Q: What does HSE06 give for the (001) surface of LiLa2IrO6 (P21/c) (ending in 2 O over LiIr, from the bulk band edges)?
A: The VBM depth below vacuum is 6.84 eV.

Q: What does r2SCAN give for PtLa(110) surface (Cmcm) (Pt termination above La)?
A: The isotropic surface stress f (tensile positive) is 0.8 N/m.